Computed values

MgScPd2 (space group Cmmm)
functional: PET-MAD-S 1.6 (machine-learned potential)
formation energy: -0.83 eV/atom

gold aluminum telluride AuAlTe₂ (space group I4̄2d)
functional: LDA
formation energy: -0.13 eV/atom

Pd₃Au₄ intermetallic (space group Immm)
functional: MACE-MPA-0 (machine-learned potential)
formation energy: -0.08 eV/atom

VCu5 (space group Cmmm)
functional: r²SCAN
formation energy: 0.11 eV/atom

niobium molybdenum telluride NbMoTe₄ (space group P3̄m1)
functional: PET-OMat-S (machine-learned potential)
remark: doubtful: it includes the strain energy of another functional's geometry
formation energy: -0.35 eV/atom

Na₂La₂AsCl₅ (space group I4/mmm)
functional: r²SCAN+D3(BJ)
formation energy: -2.12 eV/atom

FeIr₂Al₄ intermetallic (space group P4₂/mmc)
functional: WC
remark: doubtful: it includes the strain energy of another functional's geometry
formation energy: -0.63 eV/atom

PbSi4C3Ge2 (space group Imm2)
functional: r²SCAN+rVV10
formation energy: 0.25 eV/atom

NbCu₃ intermetallic (space group Fm3̄m)
functional: WC
formation energy: 0.07 eV/atom

iridium nitride Ir₄N (space group Pm3̄m)
functional: RPA@PBEsol
remark: doubtful: it includes the strain energy of another functional's geometry
formation energy: 0.89 eV/atom

Ge9C (space group I-4)
functional: OFR2
formation energy: 0.15 eV/atom

uranium copper phosphide UCuP₂ (space group P4/nmm)
functional: OFR2
formation energy: -0.66 eV/atom

VSnS2Se2 (space group P-3m1)
functional: LDA
remark: doubtful: it includes the strain energy of another functional's geometry
formation energy: -0.57 eV/atom

Na₂Zn₂GeSn (space group P6̄m2)
functional: HSE06
formation energy: -0.06 eV/atom

lanthanum yttrium aluminum oxide La₂YAlO₆ (space group I4/m)
functional: MACE-MPA-0 (machine-learned potential)
formation energy: -3.44 eV/atom

platinum germanide Pt₂Ge (space group P6₃/mmc)
functional: GGA-PBEsol
formation energy: -0.24 eV/atom